Calculated properties

1. TiNi3Te5 (P21/m, No. 11): r2SCAN+rVV10 V/N 23 A^3/atom
2. Zr4Y4O5N4I6 (P-4m2, No. 115): diffusion Monte Carlo on cohesion (with LDA's fixed nodes, against r2SCAN+rVV10) change in cohesive energy on going from DFT to diffusion QMC -0.01 eV/atom